Simulation summary

r2SCAN+rVV10 run on bare Pt(111), reaction HfCp2Cl2 → Hf(C5H5)2Cl* + Cl* (HfCp2Cl2 = dichlorobis(cyclopentadienyl)hafnium), 1.07 nm² cell (remark: its electronic state is in doubt; the saddle covers only part of the step; the saddle may be that of another motion) finished: Hf–Cl separation at the saddle point for the bond that breaks = 4.12 angstrom, lower bound on the magnitude of the imaginary vibrational frequency at the transition state = 60 1/cm